| formula | symmetry | system | method | remark | result |
|---|---|---|---|---|---|
| one H substituting for O in amorphous SnO2 | - | E_F at the CBM, chemical potentials referenced to ½O2 and ½H2 | HSE06 hybrid DFT | a learned potential made the glass; not checked against measurements | SD of E_form over sites (charge state +1) 0.45 eV |
| Ir(CH2CHCH2)3* + H* → Ir(CH2CHCH2)2* + CH3CHCH2* on Ir(211) (5.5 H/nm² precoverage) | - | periodic surface cell of 1.82 square nanometres | harmonic transition-state theory on rev-vdW-DF2 | this method missed its lab check on clean surfaces' barriers; only an estimate, as no saddle converged; may be too fast, as any rise to the separated fragments isn't counted | log10 of the site-normalized forward rate constant in s⁻¹ at unit coverages, 200 °C 1.9; log10 of the site-normalized forward rate constant in s⁻¹ at unit coverages, 300 °C 3.8; log10 of the site-normalized forward rate constant in s⁻¹ at unit coverages, 400 °C 5.1 |
| amorphous InGaZnO4 quenched at 3 K/ps | - | O atom (bonded to 1 In, 1 Ga and 1 Zn; 2.49 Å from the defect) at interstitial H (charge -1; as H on metal; nearest metals In at 1.8 Å, Zn at 2.5 Å, Ga at 2.9 Å, In at 3.1 Å and Ga at 3.1 Å) | r2SCAN meta-GGA | such values missed their lab check; a learned potential made the glass; usually not the lowest form at this charge; includes a lasting rearrangement of the glass | ¹⁷O quadrupole coupling constant (C_Q) 4.69 MHz; electric field gradient asymmetry parameter 0.40 |
| Co adatom on Al(110) | - | - | r2SCAN+rVV10 | the adatom is metastable, as it's lower once it enters or rearranges the surface | nearest-neighbor Al distance at the lowest-energy site 2.21 angstrom; height h at the preferred adsorption site, above the top atom of the clean surface 0.45 angstrom; unsigned Hirshfeld spin moment of the adatom in its ground-state adsorption site 0.00 μB |
| V_Ga near the interface of pseudomorphic Al0.5Ga0.5N on GaN(0001) | - | 1.6 Å from interface 1 toward the Al0.5Ga0.5N interior, Ga-face ((0001)) GaN abutting Al0.5Ga0.5N, 4 N neighbour shell | r2SCAN meta-GGA | one site in one model; the same calculation in HSE06 missed its lab check | defect transition level (0/-1) above E_V of GaN 0.88 eV; defect transition level (-1/-2) above E_V of GaN 1.29 eV; defect transition level (-2/-3) above E_V of GaN 1.67 eV |
| substitution of C3H4N2 for H2O in aqueous [Ru(C3H4N2)(H2O)5]²⁺ to form [Ru(C3H4N2)2(H2O)4]²⁺ | - | ligand, in any protonation state: pyrazole | ωB97M-V/SMD//B3LYP-D4 with 12 explicit outer waters | this method missed its lab check; the method's mean absolute error on like measurements is 2.5 log units | binding constant expressed as log10 K at 25 °C 8.0; ΔG° of reaction at 25 °C -45.7 kJ mol⁻¹ |
| amorphous indium gallium zinc oxide with an atomic ratio of In:Ga:Zn = 3:2:1 | - | O atom (bonded to 2 Ga and 1 Zn; 3.80 Å from the defect) at interstitial H (charge +1; as a hydroxyl; nearest metals In at 2.6 Å, In at 2.6 Å, Ga at 2.6 Å, Ga at 2.7 Å and In at 3.0 Å) | r2SCAN meta-GGA | not checked against measurements; a learned potential made the glass; without the cell's charged background, about 0.2 eV higher per unit of positive charge; with the core hole its sign may differ | O 1s binding energy shift in the initial-state approximation, relative to the O mean in the pristine film 0.23 eV; initial-state O 1s core-level binding energy shift relative to the same atom in the defect-free structure 0.10 eV |
| reaction Al(dmap)(CH3)2* → Al(dmap)(CH3)* + CH3* on Al-terminated θ-CuAl2(001) precovered with 3.3 dmap per nm² | - | 1.83 nm² cell, dmap: 1-dimethylamino-2-propoxide | RPBE//rev-vdW-DF2 | the surface itself rearranges; the layer rearranges into a higher form than its reference, and a lower one may exist; it binds differently on the clean surface; the clean surface's cell may differ in width | ΔE_a,app (covered − clean), with gas-phase reference states 3.70 eV |
| wurtzite GaN with 16.7% Ca and 16.7% Si on the cation sublattice | - | film orientation (0001), biaxial strain +2%, one Ga32Ca8Si8N48 SQS, switching path: uniform, via layered hexagonal | DFT-LDA | not checked against measurements | activation barrier for ferroelectric switching 407.3 meV per formula unit; ΔE between final and initial polarization states, E_final − E_initial, with dopants kept on their original sites 1.4 meV per formula unit; half of the polarisation reversal 2P_s along the c-axis 121.5 μC cm⁻² |
| one He atom on free-standing graphene with a divacancy whose 4 rim atoms each carry one H | - | at the TS for diffusion through the layer | r2SCAN+rVV10 | - | pore dilation, mean in-plane movement of the nearest C atoms away from the guest 0.05 angstrom; largest atomic shift in the 2D host lattice 0.37 angstrom; sheet deformation energy 0.62 eV; net spin magnetisation 0.00 μB |
| amorphous indium gallium zinc oxide with an atomic ratio of In:Ga:Zn = 1:1:2 | - | O atom (bonded to 1 In, 1 Ga and 2 Zn; 3.19 Å from the defect) at an O vacancy holding one H (charge -1; as H on metal; the missing O was bonded to 2 Ga and 1 Zn; nearest metals Ga at 1.5 Å, Ga at 1.7 Å, Zn at 2.1 Å, Zn at 3.2 Å and Zn at 3.4 Å) | LAK on r2SCAN geometries | such values missed their lab check; a learned potential made the glass; metals trap two of the electrons, and in HSE06 such forms are almost never as stable as charge +1 | ¹⁷O quadrupole coupling constant (C_Q) 2.46 MHz |
| tetragonal ordered Ga0.5Al0.5Sb | P-4m2 | Nb(Al), ordered phase of the alloy, optimal growth conditions for incorporation, chemical potentials of -0.81 eV (Nb) and -0.37 eV (Al) relative to their elemental references | r2SCAN+rVV10 with HSE06 band edges | not converged with the cell's size; not checked against measurements | ΔE_f(q = -1) with the Fermi energy at the VBM 3.99 eV |